| Crystal | Symmetry | Case | Theory | Result |
|---|---|---|---|---|
| BaZrO3 | I4/mcm | C substituting for O (6-fold site), 4.17% C | r2SCAN | total spin moment m_s of the cell 2 μ_B |
| Na3InCl6 | R3 | Pb substituting for Na (site 3 of 3), 1 in 9 | r2SCAN | total spin moment m_s of the cell 1 μ_B; maximum atom-resolved spin moment 0.415 μ_B |